compound, symmetry, case, functional, remark, result
CaBi2, "Cmcm, no. 63", -, "the Boltzmann equation for a metal (on r2SCAN's electron-phonon coupling, with PBEsol's spin-orbit correction)", -, "r2SCAN electron mean free path at 300 K, including any spin-orbit correction 4.0 nm; r2SCAN electron-phonon resistivity at 300 K, SOC-corrected where applicable 90.03 μΩ·cm; electrical resistivity of a square nanowire 8 nm wide at 300 K (r2SCAN, with any SOC correction) 92.9 μΩ·cm; electron transport relaxation time τtr at 300 K (Drude model, r2SCAN, incl. any SOC correction) 4.9 fs; electrical resistivity anisotropy ratio (max/min) 3.31; phonon-limited electrical resistivity at 300 K in the lowest-resistivity direction 67.39 μΩ·cm"
CaLa2Cu6, P6/mmm, (11-21) surface, r²SCAN, -, electron work function 3.18 eV
Ni2CuB, "Cmcm, no. 63", spin-orbit: if heavy, r²SCAN, -, "lowest principal value of ρe-ph at 300 K from r2SCAN with any correction for spin-orbit interaction 10.05 μΩ·cm; r2SCAN electrical resistivity anisotropy ratio (max/min, including any SOC correction) 1.20; phonon-limited resistivity at 77 K from the Ziman formula (r2SCAN, including any spin-orbit correction) 1.48 μΩ·cm; r2SCAN phonon-limited temperature coefficient of resistivity α at 300 K with any correction for spin-orbit coupling 0.394 % per K; electron transport relaxation time τtr at 300 K (Drude model, r2SCAN, incl. any SOC correction) 15.8 fs; bare plasma frequency from the r2SCAN functional, after any correction for spin-orbit effects 5.31 eV"
Ba3InN, "Amm2, no. 38", temperature: 300, Boltzmann equation in r2SCAN, "without scattering by electrons or spins; metallic, and in good metals electrons carry most of the heat; the lattice part leaves out scattering by electrons, so may be too high", "lattice thermal conductivity (κxx + κyy + κzz)/3 at 300 K (r2SCAN, BTE) 1.00 W/m-K; r2SCAN phonon thermal conductivity κph in the direction of poorest heat conduction at 300 K 0.92 W/m-K; ratio of the largest to the smallest principal lattice thermal conductivity at 300 K calculated with r2SCAN 1.22"
KTlBr4, "Pnna, no. 52", -, strained cells' stresses (r2SCAN+rVV10), -, longitudinal elastic stiffness given to AMSET 22 GPa
Cd3BeO4, Pmn21, -, r²SCAN, -, shear modulus 31 GPa; Young's modulus 86 GPa
BaCaMgSb2, "Cmc21, no. 36", -, r2SCAN+rVV10, -, "phonon thermal conductivity κph in the direction where it is highest, from the Boltzmann equation with r2SCAN at 300 K 2.80 W/m-K"
SrAu2O4, "I41/a, no. 88", -, r²SCAN, -, density 9.22 g/cc; formation energy with respect to competing phases -220 meV atom⁻¹; cohesive energy per atom 4.10 eV atom⁻¹